DFT results

Task: estimate the PBEsol result for Al10MoW (No. 149).
Answer: lattice constant a 4.883 Å, lattice constant c 8.833 Å, density 5.004 g/cm³, mean distance to the nearest neighbour 2.738 Å, shortest distance from Al to its first shell of neighbours 2.732 Å and longest distance from Al to its first shell of neighbours 2.864 Å

Q: What does PBEsol give for Al7Ni (No. 12) (biaxially strained by -2.25% in the (001) plane)?
A: The lattice constant a is 17.51 Å, the lattice constant b is 2.757 Å, the lattice constant c is 4.853 Å, the density is 3.517 g/cm³, the mean distance to the nearest neighbour is 2.635 Å and the shortest distance from Ni to its first shell of neighbours is 2.536 Å.

Task: estimate the r2SCAN result for La2ScAlO6 (P4/mmm).
Answer: lattice constant a 3.950 Å, lattice constant c 7.762 Å, density 6.113 g/cm³, mean distance to the nearest neighbour 2.075 Å, shortest distance from Sc to its first shell of neighbours 1.975 Å and longest distance from Sc to its first shell of neighbours 2.068 Å

Q: What does r2SCAN+D3(BJ) give for CdSn5O6 (Cm) (at 10 GPa)?
A: The lattice constant a is 9.933 Å, the lattice constant b is 5.229 Å, the lattice constant c is 6.796 Å, the density is 7.644 g/cm³, the mean distance to the nearest neighbour is 2.141 Å and the mean distance from the Cd site to its 4 nearest neighbours is 2.281 Å.

Q: What does PBEsol give for Ga3InN3As (No. 156)?
A: The lattice constant a is 3.439 Å, the lattice constant c is 11.62 Å, the density is 6.150 g/cm³, the mean distance to the nearest neighbour is 2.037 Å, the shortest distance from As to its first shell of neighbours is 2.335 Å and the longest distance from As to its first shell of neighbours is 2.492 Å.

Task: estimate the r2SCAN result for Nb3CN2 (No. 12).
Answer: lattice constant a 16.33 Å, lattice constant b 3.128 Å, lattice constant c 5.447 Å, density 8.064 g/cm³, mean distance to the nearest neighbour 2.187 Å and β of the conventional cell 109.3 °

Q: What does PBEsol give for SnBaCs2I6 (No. 83) (biaxially strained by -0.5% in the (001) plane)?
A: The lattice constant a is 8.677 Å, the lattice constant c is 6.561 Å, the density is 4.314 g/cm³, the mean distance to the nearest neighbour is 3.310 Å, the shortest distance from I to its first shell of neighbours is 3.099 Å and the longest distance from I to its first shell of neighbours is 3.353 Å.

Q: What does PBE+U give for K3MgFe2F9 (Cmmm)?
A: The lattice constant a is 5.780 Å, the lattice constant b is 5.904 Å and the lattice constant c is 12.52 Å.

Q: What does PBEsol give for ZrHf5Sc2N2 (No. 38) (biaxially strained by -1.5% in the (100) plane)?
A: The lattice constant a is 9.607 Å, the lattice constant b is 3.117 Å, the lattice constant c is 11.80 Å, the density is 10.35 g/cm³, the mean distance to the nearest neighbour is 2.346 Å and the shortest distance from Hf to its first shell of neighbours is 2.148 Å.

Q: What does r2SCAN give for LiK3O2 (No. 224) (pressure: 4 GPa)?
A: The lattice constant a is 5.953 Å, the density is 2.460 g/cm³ and the mean distance to the nearest neighbour is 2.578 Å.

Task: estimate the PBEsol result for CaBrCl (No. 10) (biaxially strained by -2.4% in the (001) plane).
Answer: lattice constant a 6.369 Å, lattice constant b 4.121 Å, lattice constant c 6.739 Å, density 2.926 g/cm³, mean distance to the nearest neighbour 2.761 Å and shortest distance from Br to its first shell of neighbours 2.841 Å

Q: What does PBE give for TiHfPb2O6 (No. 123) (pressure: 10 GPa)?
A: The lattice constant a is 4.015 Å, the lattice constant c is 7.943 Å, the density is 9.555 g/cm³, the mean distance to the nearest neighbour is 2.125 Å, the shortest distance from O to its first shell of neighbours is 1.899 Å and the longest distance from O to its first shell of neighbours is 2.073 Å.